formula	symmetry	system	functional	result
Li2RaGeTe4	I-42m, tetragonal	-	HSE06	energy of formation -0.99 eV per atom
Sc3Pd2Zn	-	(110) film, about 9 Å thick, with Ni for the outermost Pd	r2SCAN	work function 3.54 eV